crystal	space group	system	functional	remark	result
SrIn2Bi (100)	Pmmn	thickness t = 9.7 Å	vdW-DF2	doubtful: it includes the strain energy of another functional's geometry	surface formation energy 0.33 J/m^2
Zr7CrN8	R-3m	neutral chromium-on-zirconium antisite defect (site 1 of 4), supercell size: 48 atoms	hybrid DFT (HSE06)	-	net spin magnetisation per cell 9.202 μB; largest on-site spin moment 2.558 μB
CaCu8Zn4	C2/m	-	DFT (r2SCAN)	-	lattice constant a 9.829 angstrom; cell length b 8.528 angstrom; lattice parameter c 4.875 angstrom
TaW2Mo8 (001)	C2/m	thickness t = 17.8 Å	DFT (r2SCAN)	-	DOS near EF (about ±0.2 eV) 0.606 states/eV per atom